First-principles data

At the r²SCAN level, the (10$\bar{1}$0) facet of CdCuGd (space group P$\bar{6}$2m, No. 189) (12.8 Å thick film) shows a surface energy of 1.34 J/m². At the r²SCAN level, the (100) surface of NbPtPd4 (space group Cmmm) (7.8 Å film) shows a surface energy of 2.02 J/m². At the LDA (VWN) level, the (1 0 1) facet of ZnTi (space group P4/mmm, No. 123) (9.0 Å thick film) (remark: doubtful: it includes the strain energy of another functional's geometry) shows a surface energy of 2.06 J/m². At the SevenNet-l3i5 (machine-learned potential) level, the (10$\bar{1}$0) facet of AgHf$_{6}$Sb$_{2}$ (space group P$\bar{6}$2m, No. 189) (6.7 Å thick film) shows a surface energy of 1.04 J/m². According to r²SCAN, the (0 0 1) facet of Ga$_{4}$Sc$_{2}$La (space group Immm, No. 71) (8.8 Å thick film) has a surface energy of 0.98 J/m². At the r2SCAN+rVV10+SOC level, the (0 0 1) facet of lanthanum diselenide (LaSe$_{2}$) (space group P2$_{1}$/c, No. 14) (4.2 Å thick film) (remark: doubtful: it includes the strain energy of another functional's geometry) shows a surface energy of 0.63 J/m². At the SOGGA level, the (1 1 0) facet of nickel diselenide (NiSe$_{2}$) (space group I4$_{1}$/amd, No. 141) (9.7 Å thick film) (remark: doubtful: it includes the strain energy of another functional's geometry) shows a surface energy of 0.49 J/m². At the PBEsol level, the (1 1 0) facet of Cu$_{2}$PdSc$_{2}$ (space group I4/mmm, No. 139) (11.6 Å thick film) shows a surface energy of 1.42 J/m².